Computed values

[PET-MAD-S 1.6 (machine-learned potential)] Pb₂Sn₈Se₅Te₅ [Cm], -1.6% isotropic strain within the (001) plane: total energy per atom referenced to zero strain = 2.887 meV/atom, ⟨σ∥⟩ (tension positive) = -0.963 GPa
[MACE-MPA-0 (machine-learned potential)] PbCdTe₂ [C2/m], -0.5% isotropic strain within the (001) plane: total energy per atom referenced to zero strain = 0.362 meV/atom, ⟨σ∥⟩ (tension positive) = -0.367 GPa
[MEAM (force field)] Ni₂Al [P3̄m1], +1% isotropic strain within the (112̄0) plane (remark: doubtful: this method may have relaxed the cell to another structure than the given one): total energy per atom referenced to zero strain = 2.062 meV/atom, ⟨σ∥⟩ (tension positive) = 2.697 GPa
[GGA-PBEsol] CsCl-type RbCl, +3% isotropic strain within the (111) plane: total energy per atom referenced to zero strain = 4.934 meV/atom, ⟨σ∥⟩ (tension positive) = 0.869 GPa
[rigid-ion Morse (force field)] Ni2GeO4 [Fd-3m], +1.5% biaxial strain in the (001) plane, other dimensions held: total energy per atom referenced to zero strain = 5.655 meV/atom, ⟨σ∥⟩ (tension positive) = 5.708 GPa
[r2SCAN meta-GGA] SnGa4Se7 [Pc], -1% uniaxial strain along [001]: total energy per atom referenced to zero strain = 0.557 meV/atom, axial stress under uniaxial loading (tensile positive) = -0.548 GPa
[EAM (force field)] hcp Pd, +2% isotropic strain within the (101̄0) plane: total energy per atom referenced to zero strain = 8.985 meV/atom, ⟨σ∥⟩ (tension positive) = 4.715 GPa
[PET-OMat-S (machine-learned potential)] HfZr₅N₆ [P6̄m2], +0.75% shear deformation between [0001] and [11̄00]: total energy per atom referenced to zero strain = 0.246 meV/atom, shearing stress (τ) = 0.812 GPa
[r2SCAN meta-GGA] Cd₅S₂SeTe₂ [R3m], -1.5% [0001] uniaxial strain: total energy per atom referenced to zero strain = 1.232 meV/atom, axial stress under uniaxial loading (tensile positive) = -0.876 GPa
[RPBE] Ga₂SeS, 2D sheet, in-plane εxx = εyy = +0.5%: total energy per atom referenced to zero strain = 0.448 meV/atom, average in-plane stress (tensile positive) = 0.442 N/m
[SevenNet-l3i5 (machine-learned potential)] Al₃InP₄ [P4̄3m], -0.5% isotropic strain within the (001) plane: total energy per atom referenced to zero strain = 0.361 meV/atom, ⟨σ∥⟩ (tension positive) = -0.527 GPa
[vdW-DF] ferroelectric orthorhombic HfO₂, -2.4% [010] uniaxial strain: total energy per atom referenced to zero strain = 6.372 meV/atom, axial stress under uniaxial loading (tensile positive) = -7.161 GPa
[PET-OMat-S (machine-learned potential)] HfZr3N4 [R-3m], -1.5% uniaxial strain along [0001]: total energy per atom referenced to zero strain = 2.222 meV/atom, axial stress under uniaxial loading (tensile positive) = -3.956 GPa
[GGA-PBE] Hg₄ZnTe₅ [I4̄m2], +1.5% isotropic strain within the (110) plane: total energy per atom referenced to zero strain = 1.723 meV/atom, ⟨σ∥⟩ (tension positive) = 0.536 GPa
[Tersoff (force field)] 4H-Ge, +3.6% shear deformation between [11̄00] and [112̄0]: total energy per atom referenced to zero strain = 5.337 meV/atom, shearing stress (τ) = 2.080 GPa
[GGA-PBEsol] RbSbF₆ [R3̄], +2.4% isotropic strain within the (101̄0) plane: total energy per atom referenced to zero strain = 0.319 meV/atom, ⟨σ∥⟩ (tension positive) = 0.608 GPa
[GGA-PBE] Sc₃InN₄ [C2/m], +2% isotropic strain within the (001) plane: total energy per atom referenced to zero strain = 10.14 meV/atom, ⟨σ∥⟩ (tension positive) = 6.682 GPa
[AM05] AlInGa₂Sb₄ [P4̄m2], -1% isotropic strain within the (100) plane: total energy per atom referenced to zero strain = 1.990 meV/atom, ⟨σ∥⟩ (tension positive) = -1.052 GPa
[MACE-MPA-0 (machine-learned potential)] SnGeSiSe₆ [P2], +0.8% isotropic strain within the (100) plane: total energy per atom referenced to zero strain = 0.589 meV/atom, ⟨σ∥⟩ (tension positive) = 0.305 GPa
[WC] GaS, sheet, -1.2% biaxial strain in its plane: total energy per atom referenced to zero strain = 2.551 meV/atom, average in-plane stress (tensile positive) = -1.260 N/m
[SevenNet-0 (machine-learned potential)] cubic ScN, +1.5% isotropic strain within the (001) plane: total energy per atom referenced to zero strain = 4.726 meV/atom, ⟨σ∥⟩ (tension positive) = 4.424 GPa
[PBEsol+D3(BJ)] HgS [P63mc], +2.25% biaxial strain in the (0001) plane: total energy per atom referenced to zero strain = 7.258 meV/atom, ⟨σ∥⟩ (tension positive) = 2.152 GPa
[PET-MAD-S 1.6 (machine-learned potential)] PtPdSe₂S₂, 2D sheet, in-plane εxx = εyy = +1.6%: total energy per atom referenced to zero strain = 6.036 meV/atom, average in-plane stress (tensile positive) = 2.240 N/m
[PET-MAD-S 1.6 (machine-learned potential)] ZnGeN2 [P21/c], +2% uniaxial strain along [100], other dimensions held: total energy per atom referenced to zero strain = 3.503 meV/atom, axial stress under uniaxial loading (tensile positive) = 4.671 GPa